Formula	Case	Theory	Remark	Gain of s electrons in the atom's sphere (relative to the same atom without the defect)
amorphous indium gallium oxide with an atomic In:Ga ratio of 2:1	In atom (with a share of the trapped electrons; neighbours O at 2.07, 2.12 and 2.21 Å; nearest metal Ga at 2.58 Å; 1.93 Å from the defect) at an O vacancy holding one H (charge -1; as H on metal; the missing O was bonded to 2 In and 2 Ga; nearest metals In at 1.9 Å, Ga at 1.9 Å, Ga at 2.1 Å, In at 2.6 Å and Ga at 3.5 Å)	r²SCAN	a learned potential made the glass; metals trap two of the electrons, and in HSE06 such forms are almost never as stable as charge +1	0.17
amorphous indium zinc oxide with an atomic In:Zn ratio of 5:1	In atom (with a share of the trapped electrons; neighbours O at 2.06, 2.08, 2.19 and 2.52 Å; nearest metal In at 2.77 Å; 2.0 Å from the defect) at an O vacancy holding one H (charge -1; as H on metal; the missing O was bonded to 4 In; nearest metals In at 1.9 Å, In at 2.0 Å, In at 2.3 Å, In at 2.9 Å and Zn at 3.7 Å)	r²SCAN	a learned potential made the glass; it may ionize in a larger cell; metals trap two of the electrons, and in HSE06 such forms are almost never as stable as charge +1	0.10
amorphous In-Ga-Zn-O (In:Ga:Zn = 10:1:1)	In atom (with a share of the trapped electrons; neighbours O at 2.18, 2.19 and 2.29 Å; H at 1.86 Å; nearest metal Ga at 2.76 Å; 1.4 Å from the defect) at an O vacancy with one H 2.5 Å away (charge -1; as H on metal; the missing O was bonded to 2 In and 1 Ga; the metals nearest to the vacant site are In at 1.4 Å, Ga at 1.6 Å, In at 2.2 Å, In at 3.2 Å and In at 3.5 Å)	r²SCAN	a learned potential made the glass; metals trap two of the electrons, and in HSE06 such forms are almost never as stable as charge +1	0.11
amorphous indium zinc oxide with an atomic In:Zn ratio of 1:2	In atom (with a share of the trapped electrons; neighbours O at 2.08, 2.19 and 2.26 Å; nearest metal Zn at 2.62 Å; 3.16 Å from the defect) at interstitial H (charge -1; as a hydroxyl; nearest metals Zn at 2.4 Å, Zn at 2.5 Å, Zn at 2.5 Å, Zn at 2.5 Å and In at 3.1 Å)	r²SCAN	a learned potential made the glass; it may ionize in a larger cell; metals trap two of the electrons, and in HSE06 such forms are almost never as stable as charge +1; includes a lasting rearrangement of the glass	0.20